CuPt2 (space group P-1), neutral vacancy on the Pt sublattice (V_{Pt}) (site 2 of 4), 36 atoms per supercell by r2SCAN+SOC → density of electronic states g(E) within roughly 0.4 eV on either side of the Fermi level 0.796 states/eV per atom